According to r2SCAN-L, YGa2AlN4 (I-4, No. 82) has a theoretical smallest direct gap of 2.624 eV.